DFT results

compound & symmetry & system & functional & result \\
\hline
HgBr2 & P-3m1 & sheet, 3 layers & HSE06+D3 & valence band maximum below the vacuum level 7.73 eV \\
InLa₂Pt₄Si₃ & P-4m2 & - & PBEsol & density of states within about 0.4 eV of the Fermi energy 0.537 states/eV per atom \\